First-principles data

DFT-r2SCAN gives F on O's site next to Sn on Si's site in α-quartz SiO2 (P3221) (charge +1, C1 symmetry) a F–Si bond length at the defect of 1.589 Å and a total spin magnetic moment of 0 μ_B.
RPBE at r2SCAN's lattice gives In on Si's site next to interstitial F in diamond cubic Si (Fd-3m) (charge 0, C1 but nearly Cs symmetry) a length of the F–Si bond at the defect center in a supercell of 64 lattice sites with single-k-point sampling of 1.680 Å.